[DFT-LDA] Ga2Al4P3As3 (space group Pm), neutral Al vacancy (site 2 of 4), 24 atoms per supercell: calculated max. energy gap near EF = 0.993 eV, calculated electronic gap between occupied and empty levels = 0.000 eV
[GGA-PBEsol] TiGa2F8 (space group C2/m), (010) surface, 3.4 Å film: calculated band gap = 1.8 eV
[rev-vdW-DF2] W3Mo2S6Se4 (space group Cm), 2D form, layer count 2: ionization potential = 5.4 eV
[vdW-DF-cx] CdZnO2 (space group I-42d), Cu atom occupying a Zn lattice site, 1 of 8 replaced: total spin moment per cell = 1.074 μB, highest spin moment of any atom = 0.573 μB